formula  space group  system  functional  result
Ba4GeSi  P4/mmm  -  r²SCAN  volume 42.7 Å³ per atom
(NH4)8MnO4(IO4)7  P-4, no. 81  -  HSE06+D3  net magnetic moment 0.00 μB per atom
SrCu2SnSe4 (copper strontium tin selenide)  Ama2, no. 40  (100) surface  r²SCAN  ionization potential 3.98 eV
DyPdIn  P-62m, no. 189  -  r²SCAN  bulk modulus 96 GPa